Calculated properties

Calculations on orthorhombic Sc3Ni3Zn (Cmcm, no. 63) with r²SCAN yield a ⟨V_Bader⟩(Sc) of 11.7 Å³, a ⟨V_Bader⟩(Ni) of 19.8 Å³ and a ⟨V_Bader⟩(Zn) of 17.1 Å³. With r²SCAN, we obtain for trigonal MgIrZnSi (P-3m1, no. 164) a N(EF) of 0.16 per eV per atom.